crystal, case, method, result
"transition state in the aqueous cleavage of the Ga-O bond of Ga(OH)2(H2O)-OSn(OH)3 (a cluster model of an oxide of In, Ga, Zn or Sn, such as IGZO or ITO) by acid hydrolysis with H3O⁺", "3 further explicit waters, etchant at 1 mol/L, hydrolysis; at this point: Ga-O breaks", B3LYP-D4/C-PCM, Ga-O distance (bond to the leaving group) 2.741 Å; magnitude of the imaginary frequency 55 cm-1
the fourth transition state in the aqueous cleavage of the Ga-O bond of Ga(OH)2(H2O)-OSi(OH)3 (a cluster model of a silicate of Ga) by HF2⁻, "3 further explicit waters, etchant at 1 mol/L, a path on which the metal first binds the new group; at this point: Ga-O breaks", B3LYP-D4/C-PCM, Ga-O distance (bond to the leaving group) 3.122 Å; magnitude of the imaginary frequency 37 cm-1
the first intermediate in the aqueous cleavage of the Ga-O bond of GaF2(H2O)-OGa(OH)2(H2O) (a cluster model of Ga2O3) by H3PO4, "3 further explicit waters, etchant at 1 mol/L, a path on which the metal first binds the new group; at this point: with the bond whole and a new group other than water on the metal", B3LYP-D4/C-PCM, Ga-O distance (bond to the leaving group) 1.962 Å
"first transition state in the aqueous cleavage of the Ga-O bond of Ga(OH)2(H2O)-OZn(OH)(H2O)2 (a cluster model of an oxide of In, Ga, Zn or Sn, such as IGZO or ITO) by H3PO4", "3 further explicit waters, etchant at 1 mol/L, a path on which the metal first binds the new group; at this point: Ga-O forms", B3LYP-D4/C-PCM, Ga-O distance (bond to the leaving group) 1.884 Å; magnitude of the imaginary frequency 94 cm-1; Ga-O distance (forming bond) 2.589 Å; angle between the forming bond and the bond to the leaving group 72 degrees
gaseous Ga(OMe), name: methoxogallium, ωB97X-D3(BJ), Ga-O distance 1.792 Å
intermediate minimum along the reaction coordinate for Ga–O scission by HCl in the water-solvated Ga2O3 model cluster Ga(OH)F(H2O)-OGa(OH)2(H2O), "3 further explicit waters, etchant at 1 mol/L, its parts already together, a path on which the metal first binds the new group; at this point: with the bond whole and a new group other than water on the metal", B3LYP-D4/C-PCM, Ga-O distance (bond to the leaving group) 1.885 Å; Ga-Cl distance (new bond) 2.199 Å; angle between the new bond and the bond to the leaving group 109 degrees
first transition state in the aqueous cleavage of the Ga-O bond of [Ga(OH)3-OSi(OH)3]⁻ (a cluster model of a silicate of Ga) by HF with H3O⁺, "3 further explicit waters, etchant at 1 mol/L, its parts already together, a path on which the metal first binds the new group; at this point: Ga-F forms", B3LYP-D4/C-PCM, Ga-O distance (bond to the leaving group) 1.835 Å; magnitude of the imaginary frequency 101 cm-1; Ga-F distance (forming bond) 2.735 Å; angle between the forming bond and the bond to the leaving group 86 degrees
gaseous Ga(acac), name: (acetylacetonato)gallium, ωB97X-D3(BJ), Ga-O distance (center to ligand) 2.028 Å; O-Ga-O angle 86 degrees